First-principles data

RPBE gives diffusion of Sc along the fcc Rh Σ5 (310)[001] symmetric tilt GB (remark: the same calculation in r2SCAN missed its lab check) a segregation energy relative to the most stable site in bulk Rh (negative = favourable) of -0.76 eV.
HSE06 hybrid DFT predicts that a Ni substitutional on La in hexagonal La₂O₃ (charge state -1, S = 1, approximately C_3v symmetry) has an integrated spin density summed over all La sites of 0.01 electrons, an integrated spin density summed over all Ni sites of 1.78 electrons and an integrated spin density summed over all O sites of 0.21 electrons.
r2SCAN+rVV10 predicts that P42/nmc-phase ZrO₂ whose cation sites are 6.25% Tm and whose O sites are 1.56% vacant, the vacancies compensating the dopant (zero pressure, one Zr₃₀Tm₂O₆₃ SQS) (remark: not checked against measurements; 4f levels left out) has a calculated E_gap (counting any defect levels) of 4.51 eV.
RPBE//rev-vdW-DF2 predicts that HCOOH* dissociation into HCOO* + H* on the Mo(110) surface at an acac coverage of 2.3 nm⁻² (1.75 nm² cell, acac: acetylacetonate) (remark: the layer has a lower arrangement that the search missed; the clean surface's cell may differ in width) has a coverage-induced shift of the transition-state energy from its clean-surface value, both relative to the gas phase of 0.68 eV.
r2SCAN ΔSCF on r2SCAN+rVV10 geometries predicts that a Hf atom (bonded to 4 N, and to O of the surface) of intact adsorbed Hf(NEtMe)4 on amorphous SiO2 with 4.1 F per nm² (coverage 0.69 per nm²) (remark: not checked against measurements; one small patch, and a learned potential made the glass; the surface is metastable, as it has a lower form; less sure for a transition metal in a compound) has a Hf 4f7/2 core-level shift with respect to Hf bound to 4 N in gas-phase TEMAH of 1.09 eV, an initial-state part of the Hf 4f7/2 binding-energy shift relative to Hf bonded to 4 N in gaseous Hf(NEtMe)4 of 1.63 eV and a screening contribution to the Hf 4f7/2 binding-energy shift relative to gas-phase tetrakis(ethylmethylamido)hafnium (Hf bonded to 4 N) of -0.54 eV.
DD-RSH-CAM gives the O interstitial in ordered In₀.₂₅Al₀.₇₅P (space group P4̄3m, #215) (alloy with an ordered atomic arrangement) (remark: this charge state isn't settled) a shortest O–P separation, defect charge +2 of 1.65 angstrom, a shortest O–P separation, defect charge 0 of 1.58 angstrom and a shortest O–Al separation, defect charge -2 of 1.86 angstrom.
r2SCAN+rVV10 gives HBr adsorbed on fluorinated MgO(111), with 13.1 bridging F per nm² (coverage 1.09 per nm², intact) a minimum H-bond length, adsorbate Br-H···F (H···acceptor distance) of 2.18 angstrom and a maximum change in Br–H bond length upon adsorption of 0.003 angstrom.
HSE06 ΔSCF on r2SCAN geometries predicts that a Be substitutional on C in 4H-SiC (space group P6₃mc, #186) (4H polytype, charge +2, on the C site with 4 Si at 1.89 Å, atom: C with 1 Be at 1.84 Å and 4 Si at 1.89 to 1.93 Å, 1.8 Å from the defect) (remark: such values missed their lab check) has a C 1s binding energy shift with respect to the corresponding site in the pristine bulk of 1.39 eV and a ΔE_B(C 1s) relative to the perfect-crystal C site average of 1.36 eV.
RPBE on rescaled r2SCAN geometries gives the V_Ti–B complex in Ti₂N (space group P4₂/mnm, #136) (relative to the defect-free crystal, B adjacent to 1 N, B₂H₆ as B source and H₂ as by-product, pure Ti as reservoir for the removed Ti) (remark: not checked against measurements) a solution energy without ZPE correction of 4.00 eV and a solution energy including r2SCAN zero-point energy of 3.66 eV.
B3LYP-D4/C-PCM predicts that the first intermediate in the aqueous cleavage of the Si-O bond of Si(OSiH3)(OH)2-OSiH3 (a cluster model of SiO2) by HF2⁻ (2 further explicit waters, etchant at 1 mol/L, associative path; at this point: adduct) has a Si–O_LG distance (LG: leaving group) of 1.766 angstrom, a new Si–F bond length of 1.741 angstrom and an angle θ between the newly formed bond and the bond to the leaving group (LG) of 179 degrees.
r2SCAN+rVV10 gives layered hexagonal (held flat) GaN with Be on 16.7% of the cation sites and Zr on 16.7% of the cation sites (stress-free, one quasi-random Ga32Be8Zr8N48 cell) an effective CN of N of 3.3 and an average length of bonds to N of 1.915 angstrom.
LAK on r2SCAN geometries predicts that an H atom (of a hydroxyl; nearest O at 0.966 and 2.23 Å; its O has Zn at 2.01 Å (which has 4 O), Ga at 2.01 Å (5 O)) at interstitial H (charge +1; as a hydroxyl; nearest metals Ga at 2.4 Å, Ga at 2.4 Å, Zn at 2.4 Å, Ga at 2.8 Å and Zn at 3.1 Å) in amorphous In-Ga-Zn oxide (In:Ga:Zn = 1:4:1) (remark: such values missed their lab check, which had only other elements; a learned potential made the glass) has a nuclear quadrupole coupling constant C_Q of ²H of 0.305 MHz and an EFG asymmetry parameter η of 0.04.